Simulation summary

[MS-B86bl] La3Pd5Si in C2/m, Pt atom occupying a Pd lattice site (Pt(Pd)) (12-fold site), 1 in every 20 substituted: near-Fermi-level density of states (DOS, window half-width ≈ 0.4 eV) = 0.510 states/eV per atom
[PBEsol] AuCuSn3 in P-1, neutral Au antisite on the Cu site (Au(Cu)), 30-atom supercell, referenced to the pure elements: defect formation energy = -0.36 eV